Within Boltzmann equation in r2SCAN+U, galaxite (MnAl₂O₄) is found to have a wave-like tunneling fraction of the lattice thermal conductivity at 300 K from the Boltzmann transport equation with r2SCAN+U of 4.00 % and a r2SCAN+U BTE mode-averaged phonon linewidth normalized by frequency at 300 K of 1.10 %.

CuMnCl₃ in R3̄ was studied in Boltzmann equation in r2SCAN+U+rVV10, where its wave-like tunneling fraction of the lattice thermal conductivity at 300 K from the Boltzmann transport equation with r2SCAN+U equals 9.69 % and its r2SCAN+U BTE mode-averaged phonon linewidth normalized by frequency at 300 K equals 6.22 %.

BiMnInO₅ in Pbam was studied in Boltzmann equation in r2SCAN+U, where its wave-like tunneling fraction of the lattice thermal conductivity at 300 K from the Boltzmann transport equation with r2SCAN+U equals 11.44 % and its mean phonon Γ/ω (r2SCAN+U, 300 K) equals 2.1 %.

CuMg₂V₂O₈ in P2₁/c was studied in Boltzmann equation in r2SCAN+U, where its wave-like tunneling fraction of the lattice thermal conductivity at 300 K from the Boltzmann transport equation with r2SCAN+U equals 8.11 % and its r2SCAN+U BTE mode-averaged phonon linewidth normalized by frequency at 300 K equals 1.65 %.

Co₂V₂O₇ in P2₁/c was studied in Boltzmann equation in r2SCAN+U, where its wave-like tunneling fraction of the lattice thermal conductivity at 300 K from the Boltzmann transport equation with r2SCAN+U equals 9.57 % and its r2SCAN+U BTE mode-averaged phonon linewidth normalized by frequency at 300 K equals 1.93 %.

orthorhombic Ca₃Mn₂O₇ in Cmc2₁ was studied in Boltzmann equation in r2SCAN+U, where its wave-like tunneling fraction of the lattice thermal conductivity at 300 K from the Boltzmann transport equation with r2SCAN+U equals 15.90 % and its r2SCAN+U BTE mode-averaged phonon linewidth normalized by frequency at 300 K equals 2.32 %.

ZrVCl₆ in P3̄1c was studied in Boltzmann equation in r2SCAN+U+rVV10, where its wave-like tunneling fraction of the lattice thermal conductivity at 300 K from the Boltzmann transport equation with r2SCAN+U equals 7.00 % and its average phonon linewidth-to-frequency ratio at 300 K from r2SCAN+U+vdW equals 1.8 %.

NpTi2O6 in C2/m was studied in Boltzmann equation in r2SCAN+U, where its wave-like tunneling fraction of the lattice thermal conductivity at 300 K from the Boltzmann transport equation with r2SCAN+U equals 6.00 % and its r2SCAN+U BTE mode-averaged phonon linewidth normalized by frequency at 300 K equals 2.59 %.

Within Boltzmann equation in r2SCAN+U, V₃Si₂O₈ in Pc is found to have a wave-like tunneling fraction of the lattice thermal conductivity at 300 K from the Boltzmann transport equation with r2SCAN+U of 3.00 % and a r2SCAN+U BTE mode-averaged phonon linewidth normalized by frequency at 300 K of 1.00 %.

Within Boltzmann equation in r2SCAN+U, GdCu₆O₈I in Fm3̄m is found to have a wave-like tunneling fraction of the lattice thermal conductivity at 300 K from the Boltzmann transport equation with r2SCAN+U of 3.00 % and a r2SCAN+U BTE mode-averaged phonon linewidth normalized by frequency at 300 K of 1.10 %.

Within Boltzmann equation in r2SCAN+U, Ca₃Mo₂O₇ in Cc is found to have a wave-like tunneling fraction of the lattice thermal conductivity at 300 K from the Boltzmann transport equation with r2SCAN+U of 13.17 % and a mean phonon Γ/ω (r2SCAN+U, 300 K) of 1.9 %.

LaNiO₂(O₂) in P1̄ was studied in Boltzmann equation in r2SCAN+U, where its wave-like tunneling fraction of the lattice thermal conductivity at 300 K from the Boltzmann transport equation with r2SCAN+U equals 2.74 % and its mean phonon Γ/ω (r2SCAN+U, 300 K) equals 2.5 %.

Sc₂MoO₆ in P4₂/mnm was studied in Boltzmann equation in r2SCAN+U, where its wave-like tunneling fraction of the lattice thermal conductivity at 300 K from the Boltzmann transport equation with r2SCAN+U equals 11.00 %, its ratio of κph along the most conductive direction to that along the least conductive (300 K, Boltzmann equation, r²SCAN+U) equals 1.02, its lattice thermal conductivity along the least conductive direction at 300 K (BTE, r2SCAN+U) equals 7.35 W/(m K), its r2SCAN+U BTE mode-averaged phonon linewidth normalized by frequency at 300 K equals 3.60 % and its directionally averaged κL at 300 K (BTE, r2SCAN+U) equals 7.40 W/(m K).

Na₂Cu₅Ge₄O₁₄ in P1̄ was studied in Boltzmann equation in r2SCAN+U, where its wave-like tunneling fraction of the lattice thermal conductivity at 300 K from the Boltzmann transport equation with r2SCAN+U equals 17.86 % and its r2SCAN+U BTE mode-averaged phonon linewidth normalized by frequency at 300 K equals 2.83 %.

Within Boltzmann equation in r2SCAN+U, Cs3Mn3V4O16 in P-1 is found to have a wave-like tunneling fraction of the lattice thermal conductivity at 300 K from the Boltzmann transport equation with r2SCAN+U of 34.18 % and a mean phonon Γ/ω (r2SCAN+U, 300 K) of 3.6 %.

Within Boltzmann equation in r2SCAN+U, NiP₄O₁₁ in P2₁/c is found to have a wave-like tunneling fraction of the lattice thermal conductivity at 300 K from the Boltzmann transport equation with r2SCAN+U of 23.52 % and a r2SCAN+U BTE mode-averaged phonon linewidth normalized by frequency at 300 K of 2.50 %.

VOCl in Pmmn was studied in Boltzmann equation in r2SCAN+U+rVV10, where its wave-like tunneling fraction of the lattice thermal conductivity at 300 K from the Boltzmann transport equation with r2SCAN+U equals 0.97 % and its average phonon linewidth-to-frequency ratio at 300 K from r2SCAN+U+vdW equals 1.3 %.

Within Boltzmann equation in r2SCAN+U, Cr₅(PO₄)₄ in P1̄ is found to have a wave-like tunneling fraction of the lattice thermal conductivity at 300 K from the Boltzmann transport equation with r2SCAN+U of 12.42 % and a r2SCAN+U BTE mode-averaged phonon linewidth normalized by frequency at 300 K of 1.96 %.

CaTi(BO₃)₂ in R3̄ was studied in Boltzmann equation in r2SCAN+U+rVV10, where its wave-like tunneling fraction of the lattice thermal conductivity at 300 K from the Boltzmann transport equation with r2SCAN+U equals 3.59 %, its lattice thermal conductivity along the least conductive direction at 300 K (BTE, r2SCAN+U) equals 6.91 W/(m K), its ratio of κph along the most conductive direction to that along the least conductive (300 K, Boltzmann equation, r²SCAN+U) equals 1.65, its r2SCAN+U BTE mode-averaged phonon linewidth normalized by frequency at 300 K equals 1.37 % and its average lattice thermal conductivity at 300 K (dispersion-corrected r2SCAN+U) equals 9.91 W/(m K).

Within Boltzmann equation in r2SCAN+U, NiSnO₃ in R3̄ is found to have a wave-like tunneling fraction of the lattice thermal conductivity at 300 K from the Boltzmann transport equation with r2SCAN+U of 2.00 % and a mean phonon Γ/ω (r2SCAN+U, 300 K) of 1.4 %.

Within Boltzmann equation in r2SCAN+U, LaMoO₃ in Pnma is found to have a wave-like tunneling fraction of the lattice thermal conductivity at 300 K from the Boltzmann transport equation with r2SCAN+U of 7.16 % and a mean phonon Γ/ω (r2SCAN+U, 300 K) of 2.2 %.

In₂V₂O₇ in C2/m was studied in Boltzmann equation in r2SCAN+U, where its wave-like tunneling fraction of the lattice thermal conductivity at 300 K from the Boltzmann transport equation with r2SCAN+U equals 11.52 % and its r2SCAN+U BTE mode-averaged phonon linewidth normalized by frequency at 300 K equals 3.70 %.

NaLa₄S₅ in I4/m was studied in Boltzmann equation in r2SCAN+U, where its wave-like tunneling fraction of the lattice thermal conductivity at 300 K from the Boltzmann transport equation with r2SCAN+U equals 0.44 % and its r2SCAN+U BTE mode-averaged phonon linewidth normalized by frequency at 300 K equals 1.52 %.

V₂(SO₄)₃ in P2₁/c was studied in Boltzmann equation in r2SCAN+U, where its wave-like tunneling fraction of the lattice thermal conductivity at 300 K from the Boltzmann transport equation with r2SCAN+U equals 41.00 % and its mean phonon Γ/ω (r2SCAN+U, 300 K) equals 3.7 %.